{"formula": "asymmetric 61.9° grain boundary (1 -5 5)/(-7 -1 1) (Σ17) in CsCl-type NiAl", "xc": "r2SCAN meta-GGA", "Vxs/A [Å]": 0.40, "closest Al-Al approach [Å]": 2.66, "nearest-neighbour Al–Ni spacing (minimum) [Å]": 2.29, "closest Ni-Ni approach [Å]": 2.32}